DFT results

formula & system & functional & remark & ionization potential (IP) [eV] \\
\hline
Hf2SnS3Se3 & sheet, -1.5% biaxial strain in its plane & HSE06@PBE & - & 6.31 \\
HfS3Se3Sn2 & sheet & r2SCAN meta-GGA & doubtful & 6.52 \\